Simulation summary

Q: What does hybrid DFT (HSE06) give for C on O's site next to Ti on Hf's site in monoclinic HfO2 [P21/c] (charge -1, spin 1/2, on the O site with 4 Hf at a mean 2.20 Å, about C1 symmetry, nucleus: O with 3 Hf at 2.09 to 2.22 Å and 1 Ti at 2.36 Å, 2.64 Å from the atom with the most spin) (remark: this charge is never the stable one)?
A: The oxygen-17 hyperfine interaction tensor eigenvalue closest to zero is -11.0 MHz, the oxygen-17 hyperfine interaction tensor eigenvalue with the middle absolute value is -11.1 MHz, the ¹⁷O HFC principal value A_ii (greatest in magnitude) is -22.8 MHz and the core-polarization contribution to the ¹⁷O isotropic hyperfine coupling constant is 2.89 MHz.

Task: estimate the hybrid DFT (HSE06) result for the Ni_Al defect in α-Al2O3 (charge -2, spin 1/2, about C1 symmetry, nucleus: O with 3 Al at 1.78 to 1.87 Å, 2.37 Å from the atom with the most spin).
Answer: oxygen-17 hyperfine interaction tensor eigenvalue closest to zero -2.14 MHz, oxygen-17 hyperfine interaction tensor eigenvalue with the middle absolute value -2.24 MHz, ¹⁷O HFC principal value A_ii (greatest in magnitude) -7.32 MHz and core-polarization contribution to the ¹⁷O isotropic hyperfine coupling constant 0.75 MHz